Calculated properties

Compound	Symmetry	System	Method	Remark	Surface energy [J/m²]
trigonal SrLi₂Se₂ (112̄0) surface	No. 164	10.7 Å film	r2SCAN	-	0.61
Ag5Cu2	I4/mmm	(110) surface, 10.0 Å film	PET-MAD-S 1.6 (machine-learned potential)	-	1.13
K2IrCl2Br4	C2/m	(001) surface, 5.8 Å film	vdW-DF-cx	-	0.20
hexagonal GaMg₃ (112̄0) surface	No. 187	4.8 Å film	MACE-MPA-0 (machine-learned potential)	-	0.71
tetragonal lithium hexafluorostannate (Li₂SnF₆)	No. 136	(001) surface plane, 4.6 Å film	PBEsol	-	0.27
rhombohedral Sc₂N (112̄0) surface	No. 166	6.4 Å film	PBEsol	-	1.79
monoclinic Ni₆CoFe₃ (010) surface	No. 11	6.0 Å film	HSE06	doubtful: it includes the strain energy of another functional's geometry	1.82
trigonal dititanium nitride (Ti₂N)	No. 162	(101̄1) surface plane, 12.9 Å film	vdW-DF2	doubtful: it includes the strain energy of another functional's geometry	1.92
tetragonal Ga₃ZnY (100) surface	No. 107	12.5 Å film	r2SCAN	-	0.80
orthorhombic lanthanum monogermanide (LaGe)	No. 63	(100) surface plane, 11.3 Å film	PET-OMat-S (machine-learned potential)	-	1.02
tetragonal PdLaSi (100) surface	No. 109	8.5 Å film	PET-OMAD-S (machine-learned potential)	-	1.12
RaCd2P2	P-3m1	(11-20) surface, 6.6 Å film	r2SCAN	-	0.63